DFT results

crystal; system; method; remark; activation energy (Ea) relative to the adsorbed reactant state [eV]; activation energy of the reverse reaction from the separately adsorbed products [eV]; TS energy vs. gas-phase reactant [eV]; change in transition-state energy from the clean surface, with both energies relative to the gas [eV]
CH3OH* dissociation to CH3O* + H* on O/Ru(0001) with 11.8 O atoms/nm²; slab cell with a surface area of 1.02 nm²; r²SCAN+rVV10//rev-vdW-DF2; the same calculation in rev-vdW-DF2 missed its lab check on clean surfaces' barriers; 1.40; 1.05; 0.43; 0.55